We ran r2SCAN+rVV10 with HSE06 band edges on Mg incorporated on the Al sublattice (Mg_Al) in Ag2InAlTe4 (I-4) and found that its transition level above valence band (0/-1) is 0.05 eV and its transition level below conduction band (0/-1) is 1.48 eV.